Relaxed structures from a DFT study of these cases:
- tricarbonyl(trimethylenemethane)ruthenium adsorbed on a full inhibitor layer of 1-octanethiol (bound by OctSH → C8H17S* + ½ H2; 5.7 per nm²) on bare Ru(0001)
- the reaction Ru(tmm)(CO)3 → Ru(tmm)(CO)2* + CO* (Ru(tmm)(CO)3 = tricarbonyl(trimethylenemethane)ruthenium) at a full inhibitor layer of 1-octanethiol (bound by OctSH → C8H17S* + ½ H2; 5.7 per nm²) on bare Ru(0001)
- the reaction [C8H17S]* + Ru(tmm)(CO)3 → [C8H17S]Ru(tmm)(CO)2* + CO (Ru(tmm)(CO)3 = tricarbonyl(trimethylenemethane)ruthenium) at a full inhibitor layer of 1-octanethiol (bound by OctSH → C8H17S* + ½ H2; 5.7 per nm²) on bare Ru(0001)
- the reaction Ru(tmm)(CO)3 → C7H5O3Ru* + H* (by C-H scission; Ru(tmm)(CO)3 = tricarbonyl(trimethylenemethane)ruthenium) at a full inhibitor layer of 1-octanethiol (bound by OctSH → C8H17S* + ½ H2; 5.7 per nm²) on bare Ru(0001)
- tricarbonyl(trimethylenemethane)ruthenium adsorbed on a full inhibitor layer of 1-octanethiol (bound by OctSH → C8H17S* + ½ H2; 5.7 per nm²), less one molecule per cell, on bare Ru(0001)
- the reaction Ru(tmm)(CO)3 → Ru(tmm)(CO)2* + CO* (Ru(tmm)(CO)3 = tricarbonyl(trimethylenemethane)ruthenium) at a full inhibitor layer of 1-octanethiol (bound by OctSH → C8H17S* + ½ H2; 5.7 per nm²), less one molecule per cell, on bare Ru(0001)
- the reaction [C8H17S]* + Ru(tmm)(CO)3 → [C8H17S]Ru(tmm)(CO)2* + CO (Ru(tmm)(CO)3 = tricarbonyl(trimethylenemethane)ruthenium) at a full inhibitor layer of 1-octanethiol (bound by OctSH → C8H17S* + ½ H2; 5.7 per nm²), less one molecule per cell, on bare Ru(0001)
- the reaction Ru(tmm)(CO)3 → C7H5O3Ru* + H* (by C-H scission; Ru(tmm)(CO)3 = tricarbonyl(trimethylenemethane)ruthenium) at a full inhibitor layer of 1-octanethiol (bound by OctSH → C8H17S* + ½ H2; 5.7 per nm²), less one molecule per cell, on bare Ru(0001)

They can include metastable forms and reference structures, such as a clean host or a free molecule. Learned potentials proposed many of the starting structures, and made any amorphous part.

A slab (C71H142O3Ru101S8), relaxed in r2SCAN+rVV10 with the first 50 atoms held:
325
Lattice="13.485 0 0 -6.7425 11.6784 0 0 0 35" pbc="T T F"
Ru 0 1.557 6
Ru 2.697 1.557 6
Ru 5.394 1.557 6
Ru 8.091 1.557 6
Ru 10.788 1.557 6
Ru -1.349 3.893 6
Ru 1.348 3.893 6
Ru 4.045 3.893 6
Ru 6.742 3.893 6
Ru 9.439 3.893 6
Ru -2.697 6.229 6
Ru 0 6.229 6
Ru 2.697 6.229 6
Ru 5.394 6.229 6
Ru 8.091 6.229 6
Ru -4.046 8.564 6
Ru -1.349 8.564 6
Ru 1.348 8.564 6
Ru 4.045 8.564 6
Ru 6.742 8.564 6
Ru -5.394 10.9 6
Ru -2.697 10.9 6
Ru 0 10.9 6
Ru 2.697 10.9 6
Ru 5.394 10.9 6
Ru 1.348 0.779 8.126
Ru 4.045 0.779 8.126
Ru 6.742 0.779 8.126
Ru 9.439 0.779 8.126
Ru 12.136 0.779 8.126
Ru 0 3.114 8.126
Ru 2.697 3.114 8.126
Ru 5.394 3.114 8.126
Ru 8.091 3.114 8.126
Ru 10.788 3.114 8.126
Ru -1.349 5.45 8.126
Ru 1.348 5.45 8.126
Ru 4.045 5.45 8.126
Ru 6.742 5.45 8.126
Ru 9.439 5.45 8.126
Ru -2.697 7.786 8.126
Ru 0 7.786 8.126
Ru 2.697 7.786 8.126
Ru 5.394 7.786 8.126
Ru 8.091 7.786 8.126
Ru -4.046 10.121 8.126
Ru -1.349 10.121 8.126
Ru 1.348 10.121 8.126
Ru 4.045 10.121 8.126
Ru 6.742 10.121 8.126
Ru 5.39 1.549 10.243
Ru 2.707 1.552 10.226
Ru 8.09 1.558 10.233
Ru 1.347 3.891 10.232
Ru 4.051 3.904 10.216
Ru 6.763 3.892 10.244
Ru 9.443 3.901 10.232
Ru 0.011 6.221 10.222
Ru 2.692 6.223 10.209
Ru 5.4 6.231 10.245
Ru 8.094 6.241 10.231
Ru -4.041 8.56 10.245
Ru 4.05 8.572 10.241
Ru -5.409 10.885 10.245
Ru -2.709 10.901 10.237
Ru -0.004 10.899 10.224
Ru 5.401 10.897 10.227
Ru -0.002 1.534 10.257
Ru 10.787 1.548 10.264
Ru -1.348 3.921 10.268
Ru -2.683 6.226 10.253
Ru -1.343 8.539 10.293
Ru 1.332 8.553 10.266
Ru 6.743 8.586 10.266
Ru 2.716 10.905 10.27
Ru 1.387 0.786 12.307
Ru 4.069 0.772 12.301
Ru 6.753 0.8 12.279
Ru 9.412 0.772 12.322
Ru 0.015 3.095 12.29
Ru 2.702 3.125 12.265
Ru 5.39 3.122 12.283
Ru 8.109 3.113 12.316
Ru 10.81 3.096 12.304
Ru 1.437 5.41 12.273
Ru 4.068 5.418 12.292
Ru 6.749 5.448 12.294
Ru 9.437 5.445 12.276
Ru -2.719 7.787 12.325
Ru 2.729 7.766 12.285
Ru 5.408 7.771 12.304
Ru -1.339 10.145 12.283
Ru 1.36 10.123 12.298
Ru 12.133 0.824 12.412
Ru -4.051 10.103 12.432
Ru 4.021 10.072 12.406
Ru 6.798 10.117 12.415
Ru -1.342 5.433 12.518
Ru 0.014 7.845 12.508
Ru 8.055 7.811 12.472
C 5.374 10.941 13.736
S 2.645 1.724 14.044
S 7.957 1.584 14.09
S 5.399 4.696 14.067
S -2.883 6.008 14.149
S 0.305 6.036 14.05
S -0.135 9.546 14.135
S 11.952 2.351 14.179
S 3.754 8.521 14.176
C 7.994 7.303 14.427
C -3.512 10.268 14.375
Ru -5.239 9.287 14.659
O 5.2 10.952 14.936
O 7.824 6.365 15.134
O -2.73 10.823 15.078
H 9.421 4.356 15.396
H 2.567 10.202 15.436
H 10.698 0.779 15.487
H 6.174 2.178 15.53
H -1.762 8.483 15.527
H 6.46 0.433 15.554
C 6.943 1.409 15.638
H 2.134 3.473 15.568
C 10.31 4.936 15.649
H 4.594 6.301 15.618
H 1.889 8.575 15.65
C 11.072 1.774 15.711
C 2.204 2.394 15.713
H -2.308 4.281 15.679
H -0.092 4.372 15.671
C 4.813 5.235 15.731
C -0.74 8.811 15.732
C 2.807 9.161 15.661
H 10.235 2.456 15.832
C 0.036 5.454 15.782
H -6.516 11.474 15.761
H 1.201 2.009 15.908
H 3.869 4.702 15.863
H -0.117 7.932 15.876
H 5.821 9.322 15.913
C -5.609 10.97 16.045
H -0.922 5.889 16.059
C 6.738 8.865 16.225
H -4.719 11.554 16.212
H 6.716 7.83 16.542
H 3.486 0.972 16.716
H -0.634 1.138 16.725
H 4.089 2.608 16.74
H 2.016 5.282 16.657
C 7.81 9.691 16.663
C 3.173 2.014 16.821
H 6.184 3.955 16.797
H 6.621 5.646 16.808
C 1.067 5.79 16.845
C -4.429 9.021 16.77
H -1.346 10.552 16.832
H 8.523 0.766 16.937
C 7.759 1.552 16.905
C 11.987 1.777 16.914
H 8.299 2.506 16.888
C 5.772 4.966 16.876
C 10.14 5.708 16.939
H 9.173 6.206 16.912
H 1.29 6.862 16.855
H -3.531 9.604 16.928
C -0.649 9.72 16.94
H -2.587 6.498 17.018
H 3.968 7.991 17.039
C 3.557 9.005 16.966
H 4.407 9.687 16.98
H 0.358 10.144 17.015
H -1.108 2.789 17.085
H -4.42 7.995 17.102
H 10.934 0.262 18.023
H -1.97 8.495 18.127
H 6.278 0.588 18.152
C 11.282 1.292 18.175
C 6.904 1.486 18.169
H 1.519 1.75 18.16
C 2.504 2.232 18.175
H 6.21 2.335 18.183
H 9.376 4.106 18.158
H -2.358 4.241 18.191
H 0.304 4.286 18.183
C 10.201 4.829 18.183
C 5.063 5.133 18.215
C 0.482 5.369 18.195
H 4.458 6.049 18.197
H 1.814 8.662 18.208
C -0.968 8.932 18.21
C 2.717 9.283 18.207
H 2.371 10.325 18.197
H 10.387 1.898 18.349
H 2.309 3.303 18.312
H -0.509 5.829 18.301
H -0.276 8.085 18.297
H 4.352 4.309 18.358
H 3.384 0.619 19.292
H 13.026 0.673 19.28
H 6.606 6.118 19.345
H 8.4 0.615 19.448
C 12.178 1.36 19.405
C 7.747 1.498 19.439
C 3.279 1.709 19.376
H 4.297 2.115 19.378
H 8.423 2.363 19.418
H 6.728 4.367 19.36
C 6.01 5.198 19.407
H 2.3 5.266 19.366
C 1.306 5.725 19.422
H 9.211 6.268 19.446
H -1.611 10.587 19.429
H -0.876 2.369 19.476
C 10.12 5.652 19.462
H -2.524 6.358 19.486
H 1.476 6.809 19.453
H 3.844 7.973 19.482
C 3.515 9.021 19.478
H 4.434 9.623 19.458
C -0.887 9.764 19.483
H 0.104 10.23 19.551
H 1.536 1.759 20.634
H 11.044 0.025 20.659
H 6.211 0.714 20.73
C 11.438 1.048 20.698
C 6.932 1.539 20.724
C 2.586 2.071 20.684
H 6.335 2.46 20.745
H 9.26 4.149 20.737
H 11.016 4.142 20.706
H 0.45 4.196 20.666
C 10.14 4.806 20.727
C 5.262 5.155 20.732
C 0.601 5.283 20.699
H -0.404 5.724 20.722
H 4.499 5.945 20.739
H -0.471 8.075 20.746
H -2.163 8.531 20.703
C -1.146 8.942 20.739
H 10.563 1.704 20.775
H 2.567 3.164 20.779
H 4.708 4.208 20.8
H 1.807 8.729 20.753
C 2.741 9.307 20.755
H 2.436 10.362 20.77
H 3.158 0.379 21.884
H 13.157 0.54 21.899
C 12.292 1.216 21.947
C 3.227 1.475 21.928
H 4.298 1.715 21.945
H 6.94 4.547 21.941
H 6.656 6.279 21.924
H 8.38 0.546 21.971
C 7.79 1.472 21.982
H -0.779 2.234 21.964
H 8.522 2.289 21.969
H 2.344 5.219 21.968
C 6.146 5.307 21.96
C 1.334 5.649 21.98
C 10.169 5.63 22.007
H -2.427 6.274 22.002
H 9.305 6.307 22.028
H 1.473 6.738 22.023
H 3.816 7.93 22.009
C 3.525 8.989 22.02
H 4.463 9.559 22.023
C -0.959 9.725 22.031
H -1.648 10.579 22.046
H 0.053 10.152 22.053
C 11.519 0.968 23.236
H 1.502 1.787 23.169
C 2.58 1.977 23.212
H 0.473 4.096 23.184
H 11.017 4.077 23.224
C 0.597 5.184 23.23
H -0.415 5.605 23.224
H -0.514 8.004 23.237
H 4.372 11.629 23.221
H 6.244 0.729 23.274
C 6.981 1.54 23.27
H 10.651 1.635 23.262
H 6.404 2.472 23.281
H 2.691 3.066 23.26
H 4.87 4.215 23.3
H 9.267 4.156 23.277
C 10.172 4.775 23.267
C 5.368 5.193 23.265
H 4.563 5.938 23.267
H -2.197 8.483 23.274
H 1.816 8.702 23.287
C -1.176 8.88 23.28
C 2.745 9.283 23.295
H 2.438 10.336 23.289
H 3.02 0.261 24.461
H -0.27 0.491 24.504
H 8.413 0.525 24.547
C 12.359 1.17 24.489
C 3.159 1.346 24.47
C 7.84 1.455 24.525
H -0.735 2.191 24.539
H 7.036 4.624 24.53
C 6.242 5.375 24.497
C 1.306 5.569 24.52
C 10.246 5.594 24.548
H 6.719 6.359 24.49
H 4.232 1.543 24.551
H 8.557 2.28 24.57
H 2.315 5.146 24.555
H -2.319 6.184 24.583
H 9.406 6.29 24.617
H 1.404 6.655 24.605
H 3.82 7.928 24.602
C 3.531 8.982 24.563
C -0.927 9.647 24.571
H 4.447 9.576 24.608
H 0.096 10.033 24.605
H -1.601 10.503 24.655
H 11.777 0.991 25.396
H 7.232 1.492 25.432
H 2.679 1.734 25.37
H 10.225 4.956 25.435
H 0.766 5.214 25.4
H 5.666 5.292 25.421
H -1.076 9.017 25.45
H 2.947 9.199 25.46

A slab (C71H142O3Ru101S8), relaxed in r2SCAN+rVV10 with the first 50 atoms held:
325
Lattice="13.485 0 0 -6.7425 11.6784 0 0 0 35" pbc="T T F"
Ru 0 1.557 6
Ru 2.697 1.557 6
Ru 5.394 1.557 6
Ru 8.091 1.557 6
Ru 10.788 1.557 6
Ru -1.349 3.893 6
Ru 1.348 3.893 6
Ru 4.045 3.893 6
Ru 6.742 3.893 6
Ru 9.439 3.893 6
Ru -2.697 6.229 6
Ru 0 6.229 6
Ru 2.697 6.229 6
Ru 5.394 6.229 6
Ru 8.091 6.229 6
Ru -4.046 8.564 6
Ru -1.349 8.564 6
Ru 1.348 8.564 6
Ru 4.045 8.564 6
Ru 6.742 8.564 6
Ru -5.394 10.9 6
Ru -2.697 10.9 6
Ru 0 10.9 6
Ru 2.697 10.9 6
Ru 5.394 10.9 6
Ru 1.348 0.779 8.126
Ru 4.045 0.779 8.126
Ru 6.742 0.779 8.126
Ru 9.439 0.779 8.126
Ru 12.136 0.779 8.126
Ru 0 3.114 8.126
Ru 2.697 3.114 8.126
Ru 5.394 3.114 8.126
Ru 8.091 3.114 8.126
Ru 10.788 3.114 8.126
Ru -1.349 5.45 8.126
Ru 1.348 5.45 8.126
Ru 4.045 5.45 8.126
Ru 6.742 5.45 8.126
Ru 9.439 5.45 8.126
Ru -2.697 7.786 8.126
Ru 0 7.786 8.126
Ru 2.697 7.786 8.126
Ru 5.394 7.786 8.126
Ru 8.091 7.786 8.126
Ru -4.046 10.121 8.126
Ru -1.349 10.121 8.126
Ru 1.348 10.121 8.126
Ru 4.045 10.121 8.126
Ru 6.742 10.121 8.126
Ru 5.394 1.548 10.241
Ru 2.704 1.552 10.232
Ru 8.097 1.555 10.212
Ru 1.348 3.893 10.234
Ru 4.044 3.899 10.228
Ru 6.757 3.899 10.239
Ru 9.456 3.89 10.232
Ru -2.686 6.221 10.238
Ru 0.004 6.208 10.245
Ru 2.697 6.217 10.209
Ru 5.402 6.236 10.246
Ru 8.097 6.243 10.232
Ru -4.04 8.557 10.25
Ru 1.353 8.557 10.238
Ru 4.044 8.575 10.215
Ru -5.398 10.89 10.248
Ru -2.705 10.898 10.231
Ru 0.006 10.912 10.23
Ru 5.378 10.887 10.235
Ru 0.003 1.54 10.268
Ru 10.782 1.541 10.267
Ru -1.346 3.926 10.283
Ru -1.357 8.545 10.261
Ru 6.75 8.58 10.255
Ru 2.726 10.919 10.287
Ru 1.378 0.761 12.325
Ru 4.083 0.774 12.297
Ru 6.735 0.8 12.291
Ru 12.169 0.78 12.34
Ru 0.019 3.094 12.302
Ru 2.701 3.118 12.283
Ru 5.395 3.114 12.282
Ru 8.11 3.145 12.29
Ru 10.822 3.094 12.336
Ru 1.406 5.433 12.295
Ru 4.066 5.416 12.302
Ru 6.747 5.446 12.297
Ru 9.437 5.435 12.272
Ru -2.699 7.779 12.329
Ru 0.012 7.848 12.319
Ru 2.716 7.754 12.259
Ru 5.409 7.792 12.305
Ru -1.329 10.131 12.275
Ru 1.339 10.092 12.296
Ru 6.779 10.132 12.308
Ru -4.03 10.091 12.404
Ru 9.443 0.788 12.529
Ru 8.056 7.811 12.471
Ru 4.07 10.101 12.532
Ru -1.273 5.444 12.578
S 2.819 1.673 14.042
S 7.926 1.694 14.03
C 3.275 11.225 13.973
S 12.118 2.311 14.116
S 5.408 4.717 14.078
S -2.887 6.08 14.079
S 3.903 8.347 14.088
S -0.11 9.487 14.12
S 0.358 5.906 14.247
C -3.617 10.176 14.423
C 7.895 7.525 14.501
Ru -5.489 9.521 14.547
O -2.796 10.581 15.173
O 3.127 11.155 15.162
H 0.013 0.208 15.304
O 7.737 6.666 15.305
H 0.532 3.801 15.439
H 2.13 9.165 15.441
H 5.424 9.973 15.404
H -1.685 8.377 15.475
H 3.552 3.295 15.6
H 9.212 4.939 15.627
H 5.469 6.48 15.638
H 2.374 7.415 15.601
H 6.957 0.296 15.661
H 11.448 0.694 15.725
C 7.279 1.338 15.717
H 6.392 1.977 15.736
C 0.327 4.824 15.748
C 10.244 5.277 15.73
C 5.115 5.455 15.738
C 2.861 8.389 15.657
C -0.666 8.701 15.689
C 11.537 1.774 15.802
C 3.008 2.362 15.755
H 10.904 4.412 15.796
H -0.038 7.814 15.793
C 6.239 9.406 15.83
C -5.913 11.343 15.755
H 10.529 2.18 15.872
H 4.033 5.471 15.876
H 1.712 0.228 16.001
H 1.981 2.607 16.036
H -0.708 4.877 16.087
H 6.035 8.397 16.158
H -3.459 7.255 16.439
C 7.31 10.122 16.436
H 6.883 4.605 16.604
H 2.287 5.053 16.621
H 4.736 1.474 16.701
H 3.33 0.464 16.769
C 3.652 1.503 16.832
H -0.041 1.964 16.792
C 1.253 5.334 16.844
C -3.075 6.308 16.827
C -5.064 9.332 16.811
H -1.222 10.462 16.79
H 9.039 0.913 16.854
C 8.183 1.589 16.906
H 8.565 2.618 16.891
C 5.825 4.725 16.858
H 1.226 6.428 16.863
H 4.234 9.472 16.898
C -0.591 9.581 16.916
C -1.101 2.137 17.003
H 5.404 3.719 16.969
H -2.008 6.467 17.017
C 3.57 8.615 16.975
H -4.127 9.802 17.085
H 0.436 9.927 17.061
H 4.192 7.748 17.214
H 8.24 8.324 17.164
H -1.212 3.192 17.26
H 12.084 0.217 17.929
H 8.694 5.608 17.935
H -2.106 8.511 17.999
H 2.204 9.894 18.038
H 6.913 0.372 18.148
C 9.694 6.007 18.145
H 6.261 6.423 18.105
C -1.055 8.786 18.136
C 7.41 1.348 18.202
C 11.967 1.276 18.195
C 3.281 2.07 18.197
H 2.191 2.182 18.24
H 0.806 3.747 18.245
C 0.86 4.838 18.231
C 5.679 5.494 18.169
H -0.499 7.838 18.192
H 1.809 8.19 18.195
C 2.645 8.897 18.158
H 6.61 2.091 18.291
H 3.687 3.085 18.297
H 4.632 5.801 18.292
H 10.9 1.429 18.392
H -0.157 5.189 18.442
H 10.507 4.068 18.705
H -3.952 6.961 18.663
C 10.452 5.092 19.1
H -1.998 5.449 19.17
H 3.243 0.237 19.316
H 4.799 1.052 19.347
H 0.34 1.407 19.272
H 7.112 4.311 19.266
H 2.762 4.816 19.25
H 1.968 6.379 19.266
H 9.046 0.604 19.383
C 3.718 1.226 19.384
C 6.095 4.701 19.4
C 1.784 5.302 19.352
H 4.251 9.576 19.409
H -1.476 10.459 19.415
C 8.28 1.388 19.451
C -0.728 1.578 19.46
H 8.824 2.342 19.496
H 5.447 3.82 19.493
C 3.432 8.847 19.462
C -0.906 9.523 19.454
H 3.913 7.864 19.552
H 0.142 9.807 19.598
H -0.831 2.642 19.709
H 5.692 11.355 20.417
H 8.849 4.669 20.484
C 9.861 5.088 20.504
H -2.443 8.451 20.51
H 6.757 6.332 20.639
C -1.381 8.7 20.646
H 2.112 10.082 20.64
H 6.932 0.25 20.68
C 12.316 0.742 20.654
C 7.478 1.2 20.731
C 3.353 1.883 20.709
H 2.278 2.102 20.723
C 1.206 4.995 20.728
C 6.018 5.521 20.682
H 5.036 6.009 20.736
H -0.843 7.742 20.66
C 2.606 9.105 20.714
H 11.242 0.897 20.825
H 6.714 1.985 20.796
H 3.855 2.857 20.771
H 0.916 3.937 20.77
H 9.749 6.13 20.835
H 1.797 8.363 20.779
H 0.275 5.564 20.855
H 10.752 3.274 21.266
C 10.701 4.339 21.528
H -1.749 4.705 21.486
H 0.66 0.858 21.785
H 3.077 4.747 21.766
H -1.598 10.448 21.848
H 3.206 0.084 21.88
H 4.794 0.83 21.896
C -0.407 1.067 21.933
C 3.722 1.053 21.927
H 7.185 4.166 21.888
C 6.229 4.702 21.948
C 2.137 5.299 21.893
H 2.406 6.363 21.884
H 9.075 0.421 21.953
C 8.325 1.223 21.996
H 8.892 2.161 22.036
H 5.457 3.923 22.008
H 4.036 8.136 22
C 3.445 9.062 21.983
C -1.199 9.438 21.966
H 4.173 9.881 21.956
H -0.482 2.144 22.136
H -0.126 9.555 22.167
H -1.3 6.728 22.737
H 9.159 4.098 23.009
C 10.179 4.494 22.951
H -2.936 8.64 22.95
H 5.94 10.897 22.952
C 12.577 0.292 23.144
H 6.952 0.127 23.231
C 3.397 1.733 23.249
H 1.263 3.873 23.234
C 1.517 4.939 23.237
C 6.197 5.539 23.219
H 10.097 5.561 23.186
H 6.977 6.307 23.164
C -1.87 8.781 23.168
H 2.001 10.054 23.232
H 11.501 0.473 23.262
C 7.498 1.078 23.267
H 6.734 1.865 23.285
H 2.327 1.961 23.284
H 3.912 2.701 23.287
H 0.568 5.473 23.344
H 5.242 6.076 23.266
H 1.928 8.308 23.297
C 2.625 9.154 23.263
C -1.24 7.451 23.554
H 11.116 2.729 23.784
H -0.184 7.586 23.799
H -1.405 4.196 23.944
C 11.06 3.803 23.979
H -1.821 9.464 24.022
H 3.365 4.718 24.349
H 0.882 0.4 24.362
C -0.179 0.651 24.432
C 2.415 5.252 24.423
H -1.728 7.004 24.423
H -3.464 11.606 24.443
H 9.098 0.365 24.549
H 4.861 0.701 24.471
C 3.786 0.896 24.459
C 8.334 1.148 24.536
H 7.354 4.21 24.486
C 6.382 4.709 24.482
H 2.643 6.32 24.47
C 3.485 9.166 24.519
H 4.138 10.042 24.536
H -0.251 1.722 24.639
H 8.85 2.108 24.611
H 5.618 3.93 24.559
H 4.127 8.281 24.562
H 10.685 3.936 24.996
H 12.894 0.117 25.29
H 7.721 1.029 25.432
H 3.525 1.394 25.395
H 1.948 4.97 25.368
H 6.319 5.323 25.382
H 2.878 9.183 25.425
